First-principles data

compound & space group & system & method & remark & energy of substitution [eV] \\
\hline
D022 VAl3 & I4/mmm & Pt substituting for Al (site 1 of 2), 1 in 27 & PBEsol & - & -0.2 \\
PbSnSSe & Cm, no. 8 & tellurium-on-selenium substitution (Te$_\text{Se}$) (next to 2 Pb and 3 Sn), on 1 of 6 sublattice sites & MS2 & doubtful: it includes the strain energy of another functional's geometry & 0.5 \\
Ru2B3 & P63/mmc & O substituting for B (6-fold site), 1 in 24 & MACE-MPA-0 (machine-learned potential) & - & 1.0 \\
YPd$_9$In$_2$ & P4/mmm, no. 123 & nickel-on-palladium substitution (Ni$_\text{Pd}$) (site 4 of 4), on 1 of 18 sublattice sites & PET-OMat-S (machine-learned potential) & - & 0.8 \\
La2Ni4AuSb3 & P-4m2 & Cd substituting for Au, 1 in 4 & r²SCAN & - & 0.3 \\
Pd$_3$Ge & I4/mcm, no. 140 & silver-on-palladium substitution (Ag$_\text{Pd}$) (13-fold site), on 1 of 24 sublattice sites & HSE06 & - & 0.9 \\
Pd5InGe & P4/mmm & Au substituting for Pd (12-fold site), 1 in 20 & rev-vdW-DF2 & doubtful: it includes the strain energy of another functional's geometry & 0.1 \\
Pd$_7$SnSb$_2$ & Fmmm, no. 69 & cadmium-on-antimony substitution (Cd$_\text{Sb}$), on 1 of 6 sublattice sites & r²SCAN & - & 0.6 \\
Cd2HgSe2Te & Cm & As substituting for Se (site 3 of 4), 1 in 12 & PET-OMat-S (machine-learned potential) & - & 1.3 \\
Ta$_3$Ti$_2$VC$_6$ & P-1, no. 2 & hafnium-on-tantalum substitution (Hf$_\text{Ta}$) (site 2 of 2), on 1 of 6 sublattice sites & PBEsol & - & -0.3 \\
GeAs$_2$Te$_4$ & R-3m, no. 166 & iridium-on-germanium substitution (Ir$_\text{Ge}$), on 1 of 4 sublattice sites & MACE-MPA-0 (machine-learned potential) & doubtful: it includes the strain energy of another functional's geometry & 0.1 \\
A15 trivanadium silicide & Pm-3n, no. 223 & nickel-on-vanadium substitution (Ni$_\text{V}$), on 1 of 24 sublattice sites & optB88-vdW & doubtful: it includes the strain energy of another functional's geometry & -0.4 \\
Ga6N2P3As & P3m1 & Si substituting for As, 1 in 4 & r²SCAN & - & 1.2 \\
Pb$_2$TiNbO$_6$ & Fm-3m, no. 225 & indium-on-lead substitution (In$_\text{Pb}$), on 1 of 8 sublattice sites & PET-MAD-S 1.6 (machine-learned potential) & - & -0.3 \\
Ce$_2$Si$_7$ & Cmmm, no. 65 & indium-on-silicon substitution (In$_\text{Si}$) (4-fold site), on 1 of 28 sublattice sites & r²SCAN & - & 0.9 \\
FeCo3Ga4 & P4/mmm & Sn substituting for Ga (next to 4 Co and 4 Fe), 1 in 16 & PBEsol & - & 1.0 \\
anticotunnite magnesium silicide & - & aluminum-on-silicon substitution (Al$_\text{Si}$), on 1 of 16 sublattice sites & PET-OMAD-S (machine-learned potential) & - & 0.9 \\
PtPd$_3$Ga$_4$ & R3, no. 146 & cobalt-on-palladium substitution (Co$_\text{Pd}$), on 1 of 12 sublattice sites & HSE06 & - & 2.3 \\
MgYCu$_2$ & Fm-3m, no. 225 & titanium-on-yttrium substitution (Ti$_\text{Y}$), on 1 of 8 sublattice sites & r2SCAN+SOC & doubtful: it includes the strain energy of another functional's geometry & 0.3 \\
silver carbonate & P-6, no. 174 & boron-on-carbon substitution (B$_\text{C}$) (site 1 of 3), on 1 of 6 sublattice sites & mBEEF & doubtful: it includes the strain energy of another functional's geometry & -2.1 \\
HfPd6Al & P4/mmm & Ag substituting for Pd (next to 4 Hf and 8 Pd), 1 in 24 & BEEF-vdW & doubtful: it includes the strain energy of another functional's geometry & 0.8 \\
D019 Fe$_3$Sn & P6$_3$/mmc, no. 194 & indium-on-iron substitution (In$_\text{Fe}$), on 1 of 18 sublattice sites & SCAN+rVV10 & doubtful: it includes the strain energy of another functional's geometry & 1.2 \\
Cu3SbS4 & Pmn21 & Pd substituting for Sb, 1 in 4 & PBEsol & - & 0.3 \\
A15 Ta$_3$Au & Pm-3n, no. 223 & scandium-on-tantalum substitution (Sc$_\text{Ta}$), on 1 of 24 sublattice sites & MACE-MPA-0 (machine-learned potential) & - & -0.2 \\
rutile germanium dioxide & - & lead-on-germanium substitution (Pb$_\text{Ge}$), on 1 of 8 sublattice sites & PBEsol & - & 3.8 \\
U$_2$PN$_2$ & P-3m1, no. 164 & antimony-on-phosphorus substitution (Sb$_\text{P}$), on 1 of 6 sublattice sites & HSE06 & doubtful: it includes the strain energy of another functional's geometry & 1.4 \\
Pd$_9$Cu$_2$Zn & P4/mmm, no. 123 & aluminum-on-zinc substitution (Al$_\text{Zn}$), on 1 of 4 sublattice sites & PET-MAD-S 1.6 (machine-learned potential) & - & -1.2 \\
Pb5SnSSe5 & P1 & Bi substituting for Pb (site 4 of 5), 1 in 15 & HSE06 & doubtful & 1.0 \\
ZrTiSn & P4/nmm, no. 129 & sodium-on-zirconium substitution (Na$_\text{Zr}$), on 1 of 8 sublattice sites & PBEsol & - & 2.1 \\
Ba$_2$Hg & I4/mmm, no. 139 & indium-on-mercury substitution (In$_\text{Hg}$), on 1 of 9 sublattice sites & r²SCAN & - & 0.0 \\
V2PdCu & P4/mmm & Zn substituting for Cu, 1 in 8 & HSE06 & - & -0.4 \\
YFeGe & I4/mmm, no. 139 & tin-on-germanium substitution (Sn$_\text{Ge}$), on 1 of 10 sublattice sites & MACE-MPA-0 (machine-learned potential) & - & 0.9 \\